First-principles data

We ran PBEsol ΔSCF on r2SCAN+rVV10 geometries on a surface W atom (bonded to 10 W, and to O and C of the adsorbate; level with the adsorbate-free surface's top heavy atom; one of 2 alike) beside intact adsorbed CoCp(CO)2 on clean W(110) (areal coverage of 0.88 per square nanometer) (remark: its lab check passed, but had no case like this; at best metastable, as a reacted form is lower) and found that its W 4f7/2 core-level binding energy relative to EF (calibrated against one experimental peak) is 31.47 eV and its W 4f7/2 CLS relative to the substrate component is 0.08 eV.